DFT results

When tetragonal Ga2SbP [#122] is calculated with HSE06, the calculated smallest direct band-gap energy Eg,dir is 1.58 eV, the crystal density is 5.01 g/cm^3 and the energy above the convex hull of competing phases is 39 meV/atom.
When cubic SrThAsP [#216] is calculated with r2SCAN+rVV10, the Debye velocity vD is 2.95 km s⁻¹, the maximum speed of sound in any direction is 5.01 km s⁻¹, the minimum acoustic velocity v_min over all propagation directions is 2.38 km s⁻¹, the longitudinal acoustic impedance of the polycrystalline aggregate is 28.4 MRayl and the Cahill's glass limit of the phonon thermal conductivity at 300 K is 0.56 W/(m K).
When trigonal Sn3Te2Se [#156] is calculated with r2SCAN+rVV10, the mean atomic volume is 30.1 Å^3/atom.
We ran r2SCAN on rhombohedral Ti6Fe7 [#148] (remark: the magnetic order is undecided) and found that its magnetic moment per atom is 0.20 μB per atom.
We ran r2SCAN+U on tetragonal CaThV2O8 [#82] (temperature: 300) and found that its largest principal value of the r2SCAN+U BTE lattice thermal conductivity tensor at 300 K is 4.40 W/(m K), its average κL at 300 K without isotope scattering (r2SCAN+U, phonon BTE) is 4.07 W/(m K), its r2SCAN+U BTE 4ph share of heat-carrying phonon scattering at T = 300 K is 3.5 %, its MFP above which phonons contribute half of κL at 300 K from the Boltzmann transport equation with r²SCAN+U is 28.5 nm, its r2SCAN+U phonon thermal conductivity in the a direction at 300 K from Boltzmann transport theory is 4.40 W/(m K) and its b-axis κL at 300 K from the phonon BTE with r2SCAN+U is 4.40 W/(m K).
We ran r2SCAN+rVV10 on Na2PdV2O7 [C2/c] and found that its mean atomic volume is 12.7 Å^3/atom.
We ran Boltzmann equation in the hybrid HSE06 on monoclinic Cu2CdSiTeSe3 [#8] and found that its coherence (tunnelling) conductivity normalised to total κL at 300 K (HSE06 + BTE) is 3.42 %, its max-to-min anisotropy ratio of the phonon thermal conductivity at 300 K from HSE06 BTE calculations is 1.14, its smallest eigenvalue of κ_lat (HSE06, phonon BTE, T = 300 K) is 2.87 W/(m K), its mean frequency-normalised phonon linewidth at 300 K from HSE06 Boltzmann transport is 3.46 % and its average lattice thermal conductivity at 300 K (HSE06) is 3.13 W/(m K).
We ran a fit to the RPA's screening (on r2SCAN's bands) on CdI [R3m] and found that its screening parameter μ is 1.14 Å⁻¹.
We ran r2SCAN+rVV10 on the tetragonal KLiMgSiS4 (112) surface [#82] and found that its γ_surf is 0.64 J/m2.
We ran r2SCAN on tetragonal AgGa2AsS2 [#115] and found that its ΔHf is -0.54 eV/atom.
When hexagonal LaSbSiO6 [#188] (temperature: 300) is calculated with Boltzmann equation in PET-MAD, on a structure that the potential relaxed and DFT didn't, the directionally averaged lattice contribution to the thermal conductivity at 300 K (MLFF + BTE) is 11.26 W/(m K), the κph at 300 K along the most thermally conductive direction, from the BTE using a machine learning potential (MLP) is 11.43 W/(m K), the lattice thermal conductivity along the least conductive direction at 300 K (BTE, machine-learned potential) is 10.90 W/(m K), the MLIP-based Boltzmann-transport lattice thermal conductivity anisotropy (highest/lowest direction) at 300 K is 1.05, the mean phonon thermal conductivity κph at 300 K for isotopically pure material (Boltzmann transport, machine-learned force field) is 11.29 W/(m K) and the MLIP-BTE average phonon linewidth normalized by frequency at 300 K is 0.95 %.
When orthorhombic Ba4InO [#63] is calculated with optB86b-vdW, the magnetic moment per atom is 0.17 μB per atom.
We ran a learned potential, harmonic, on a structure that the potential relaxed and DFT didn't on TaVO5 [Pnma] (element: V) and found that its MLIP-predicted lowest ω_opt(Γ) (< 0 if imaginary) is -36 cm⁻¹, its MLIP highest zone-center phonon frequency without the non-analytical correction is 1088 cm⁻¹, its lowest vibrational wavenumber among modes that double the unit cell (machine-learned force field, negative when imaginary) is -39 cm⁻¹, its imaginary soft-mode frequency from an ML potential (most negative value, 0 if none) is -39 cm⁻¹ and its upper limit of the phonon spectrum predicted by an ML potential is 1089 cm⁻¹.
We ran r2SCAN with the gap of G0W0 from r2SCAN, with independent particles on orthorhombic RuGaAl [#43] (gap: G0W0, wavelength: 365, period: 100, width: 30, height: 150) and found that its film refractive index at 365 nm is 3.47 and its thin-film extinction coefficient (k) at λ = 365 nm is 2.35.
When orthorhombic BiCrMoO6 [#33] is calculated with r2SCAN+U, the incompressibility is 118 GPa.
We ran r2SCAN+rVV10 on Hf2Ge3 [Pmmn] and found that its modulus of rigidity (G) is 74 GPa and its Young's modulus is 186 GPa.